[harmonic transition-state theory on RPBE//rev-vdW-DF2] the reaction CH2CH(CH)O* → CH2CH(C)O* + H* on Mo(111): log10 of the forward rate constant in s⁻¹ (200 °C) = 10.0, log10 of the forward rate constant in s⁻¹ (300 °C) = 10.5, log10 of the forward rate constant in s⁻¹ (400 °C) = 10.8, log10 of the backward rate constant in s⁻¹ (300 °C, per site at unit coverages) = 4.2
[HSE06 on r2SCAN+rVV10 geometries] AbA-BcB-CaC-stacked WSe₂/MoSe₂/WSe₂ heterotrilayer (bottom layer first), bottom-up stacking notation, uppercase anions, strained into a commensurate 1×1 cell (remark: not checked against measurements): share of the conduction band minimum on layer 2 from the bottom = 100 %, share of the conduction band minimum on layer 3 from the bottom = 0.00 %
[CCSD(T)//ωB97X-D3(BJ)] TiO⁻ + H dissociation channel of electron attachment to an isolated Ti(O)H molecule (remark: not checked against measurements; some of this molecule's thresholds have a large triples correction): thermochemical threshold energy at 0 K = 1.22 eV
[HSE06-D3(BJ)//r2SCAN+rVV10] InF₃(011̄2) surface, reaction In(CH3)* + F* + CH4(g) → In(CH3)2* + HF(g) at a top In atom (originally bonded to 6 F), periodic surface cell, 1.17 nm² in area (remark: not checked against measurements; a state may be metastable): reaction energy of the ligand's uptake = 1.78 eV
[RPBE//rev-vdW-DF2] the reaction cyclo[CH(O)CHCHCHCH]* → (Cp)* + O* on Ru(0001) (remark: not checked against measurements): reaction energy (each species adsorbed separately) = -1.37 eV
[ωB97M-V/SMD//B3LYP-D4] solution-phase Si-Si bond oxidation of SiH(SiH₃)(OH)-SiH₃ (Si cluster model, oxidizer: H₂O₂, solvent: water), concerted oxidation with 3 additional explicit waters, etchant concentration 1 mol L⁻¹ (remark: this method missed its lab check): Gibbs energy of the reactant complex relative to the separated reactants (25 °C) = 23.3 kJ/mol, Gibbs energy of the transition state relative to the separated reactants (2 Si-O bonds form, Si-Si breaks, O-O breaks and 2 H transfers, 25 °C) = 107.2 kJ/mol, Gibbs energy of the product complex relative to the separated reactants (25 °C) = -511.6 kJ/mol
[DFT-LDA] Er-substituted polar orthorhombic Hf₀.₅Zr₀.₅O₂ with Er on 6.25% of cation sites and 1.56% of the O sites vacant to compensate it, (111) film, +2% biaxial strain, Hf₁₅Zr₁₅Er₂O₆₃ SQS cell, single domain, axis 1 = long axis, axis 3 ∥ P (fluorite reference) (remark: not checked against measurements): piezoelectric constant e33 = -1.22 C/m², piezoelectric constant e31 = -1.29 C/m², piezoelectric constant e32 = -1.55 C/m², piezoelectric constant e15 = -0.14 C/m², piezoelectric constant e24 = 0.81 C/m²
[unimolecular rate theory on CCSD(T)//PBE0-D3(BJ)] gaseous cyclo[C(CH3)CH2CH2CH2CH2CH], at 10 Pa with 100 Pa N₂ as the bath gas (remark: the same calculation in ωB97M-V missed its lab check on main-group rates; faster routes may be missing): log10 of the total one-step unimolecular decomposition rate in s⁻¹ (100 °C) = -24.1, log10 of the total one-step unimolecular decomposition rate in s⁻¹ (200 °C) = -16.2, log10 of the total one-step unimolecular decomposition rate in s⁻¹ (300 °C) = -11.1, log10 of the total one-step unimolecular decomposition rate in s⁻¹ (400 °C) = -7.5, temperature at which the total one-step unimolecular decomposition rate reaches 0.01 s⁻¹ = 630 °C
[optB88-vdW//r2SCAN+rVV10] amorphous Si3N4 with 4.3 NH2 and 4.3 NH per nm², reaction [C6H4N3]* + MoCl5 → Cl* + [C6H4N3]MoCl4 at a full inhibitor layer of benzotriazole (bound by benzotriazole + NH2* → C6H4N3* + NH3; 3.4 per nm²), 1.16 nm² cell (remark: not checked against measurements; its edge-sharing tetrahedra may be unusually reactive; one patch of a glass that a learned potential made; the slab has a lower form): reaction energy (from the separated reactants to the adsorbed products) = -0.41 eV, reaction energy (from the separated reactants to the separated products) = 0.65 eV
[scalar-relativistic r2SCAN] an isolated pair of neutral B and Pt atoms, lowest electronic state found, positive if the Pt end is positive: dipole moment (1.1 Å apart) = 0.34 D, dipole moment (1.2 Å apart) = 0.60 D, dipole moment (1.3 Å apart) = 0.78 D, dipole moment (1.4 Å apart) = 0.91 D, dipole moment (1.5 Å apart) = 1.01 D
[HSE06 on r2SCAN+rVV10 geometries] Mg-substituted polar orthorhombic Hf₀.₅Zr₀.₅O₂ with Mg on 6.25% of cation sites and 3.12% of the O sites vacant to compensate it, (111)-oriented film at 0% biaxial strain, single Hf₁₅Zr₁₅Mg₂O₆₂ special quasirandom structure (remark: not checked against measurements): calculated band gap (counting any defect levels) = 5.37 eV
[r²SCAN] TaN (P-6m2), WC-type structure, in hydrostatic tension (remark: past the first instability in r2SCAN): distance between the Ta-N neighbours that the load stretches most (at 12% mean linear strain) = 2.488 Å, distance between the Ta-N neighbours that the load stretches most (at 14% mean linear strain) = 2.532 Å, distance between the Ta-N neighbours that the load stretches most (at 16% mean linear strain) = 2.575 Å, distance between the Ta-N neighbours that the load stretches most (at 18% mean linear strain) = 2.619 Å, distance between the Ta-N neighbours that the load stretches most (at 20% mean linear strain) = 2.662 Å
[ωB97M-V//ωB97X-D3(BJ)] gas-phase dissociation SiF(OSiH3)⁺ → SiF + SiH3O⁺ (rearranged) (remark: not checked against measurements): dissociation energy at 0 K = 2.30 eV
[CCSD(T)//ωB97X-D3(BJ)] CFClBr⁻ + I dissociation channel of electron attachment to an isolated CFClBrI molecule (remark: not checked against measurements): thermochemical threshold energy at 0 K = -0.39 eV
[HISS] oxygen interstitial in melt-quenched amorphous InGaZnO₄ (3 K/ps), at a site where it rests at charge 0 as a peroxide ion, with O bonded to Zn at 1.97 Å, Ga at 2.11 Å, In at 2.29 Å, and O bonded to Zn at 2.08 Å, Zn at 2.14 Å, Fermi level at the conduction band minimum, against ½O2 (remark: a learned potential made the glass; not checked against measurements, and a related check on crystals missed; a single hole may be bound too weakly; one site in one model): formation energy (charge -1) = -0.17 eV
[harmonic transition-state theory on rev-vdW-DF2] the reaction AlH3I* → AlH2I* + H* on Al-terminated Al3Ta(110) (remark: this method missed its lab check on barriers): log10 of the forward rate constant in s⁻¹ (200 °C) = 11.0, log10 of the forward rate constant in s⁻¹ (300 °C) = 11.4, log10 of the forward rate constant in s⁻¹ (400 °C) = 11.7, log10 of the backward rate constant in s⁻¹ (300 °C, per site at unit coverages) = 12.7